monoclinic hafnium dioxide, O<sub>i</sub>-W<sub>Hf</sub> associate, charge -1, spin 1/2, about C1 symmetry, nucleus: W with 8 O at 1.96 to 2.33 Å, part of the defect and with the most spin by HSE06 (remark: transition-metal guests' couplings missed their lab check; much of the isotropic part may be the PAW potential's error; the PAW potential made test molecules' isotropic parts too large; the orbital term is left out, and may be large; the isotropic part lacks core polarization; in a test radical the isotropic part was over 25% off the all-electron value) → isotropic ¹⁸³W hyperfine coupling a -162 MHz
C2/m β-Ga<sub>2</sub>O<sub>3</sub> as a free-standing (100) film of 6 cation layers, indexed on a 12.2 × 3.0 × 5.8 Å cell, 2×1 cell, bare, doped with 2 N for O and 1 O vacancy per 35 Å² cell, dopants in the middle layers by one-shot HSE06 on r²SCAN+rVV10 orbitals and geometries (remark: not checked against measurements) → solution energy (taking up NH3 and giving off H2O) 2.031 eV per N